| compound | space group | functional | result |
|---|---|---|---|
| BaLaBS₄ | P2₁/m | DFT-r2SCAN | average on-site force constant of Ba 60 N/m; average on-site force constant of La 120 N/m; average on-site force constant of B 206 N/m; average on-site force constant of S 126 N/m |
| BaSrAs₂ | P6̄2m | r2SCAN+rVV10 | F_vib(50 K) 20 meV per atom; F_vib(100 K) 14 meV per atom; F_vib(200 K) -13 meV per atom; F_vib(298 K) -52 meV per atom; F_vib(600 K) -215 meV per atom; F_vib(1000 K) -490 meV per atom |